Simulation summary

Within MEAM (force field), Ti3Ni [P63/mmc] (remark: doubtful: the cell and its end members may not have kept one structure) is found to have an energy of mixing from Ti and Ni in the P63/mmc structure of -231.2 meV/atom.